With DFT (PBE), we obtain for the Hf-Zr-Sn compound Hf$_4$Zr$_3$Sn (Pmm2) a DOS near E$_F$ (about ±0.4 eV) of 0.951 states/eV per atom. With DFT-LDA, we obtain for Bi$_2$Se$_2$IBr (Pmn2$_1$) (remark: doubtful: it includes the strain energy of another functional's geometry) a ΔH$_f$ of -0.6 eV atom⁻¹. Calculations on the Pt-Au compound PtAu (P4/mmm) with DFT (PBEsol) yield a Hill-averaged shear modulus G$_H$ of 42.58 GPa, a Young's modulus (Voigt–Reuss–Hill average) of 120.3 GPa, a mixing enthalpy (reference states: Pt and Au, both in space group Fm$\bar{3}$m) of 84.23 meV/atom, a Poisson's ratio from the Hill-averaged bulk and shear moduli of 0.413, an isotropic aggregate V$_P$ of 3.745 km/s and a transverse acoustic velocity v$_T$ in polycrystalline form of 1.442 km/s. Calculations on a substitutional bismuth impurity at the selenium site (site 2 of 2) in Cd$_5$S$_3$Se$_2$ (Cm) (doped with 25% bismuth) with DFT (PBEsol) yield a calculated E$_{LUMO}$ − E$_{HOMO}$ of 0.000 eV. Calculations on a two-dimensional structure of BiSbSe$_2$Te (R3m) (2 monolayers) with PBE+D3(BJ) yield a CBM depth below vacuum of 4.7 eV. With DFT (PBEsol), we obtain for a substitutional aluminum impurity at the germanium site (site 2 of 2) in GeSi$_2$ (P3m1) (1 out of 8) (remark: doubtful) a total spin moment m$_s$ of the cell of 0.000 Bohr magnetons and a maximum spin magnetic moment on a single atom of 0.000 Bohr magnetons. With r2SCAN+rVV10, we obtain for Pb substituting for Ge (site 1 of 3) in SnGe (P3m1) (1 in 12) a DOS near E$_F$ (about ±0.4 eV) of 0.129 states/eV per atom. Calculations on TaNb$_2$N$_3$ (tantalum niobium nitride) (R32) with AM05 yield an average volume per atom of 11 A^3/atom. With SevenNet-l3i5 (machine-learned potential), we obtain for the (001) face of Fe-Co compound Fe$_4$Co (I4/mmm) (14.3 Å thick layer) a surface energy of 2.6 J m⁻². Calculations on the (001) surface of KAgSiO3 (C2/c) (5.0 Å film) with r2SCAN meta-GGA yield a CBM depth below vacuum of 1.5 eV. Calculations on a substitutional nitrogen impurity at the oxygen site in cassiterite (stannic oxide) (biaxial ε$_∥$ = +3% on (001), 6.25% N) with DFT-LDA yield a lattice constant a of 4.872 Å, a lattice parameter c of 3.146 Å, an average bond length at the dopant site (3 nearest neighbors) of 2.108 Å and a relative change in volume per atom of 0.482 %. With HSE06@PBE, we obtain for a two-dimensional structure of HfSSe (P3m1) (number of layers: 1) an ionization potential of 6.2 eV.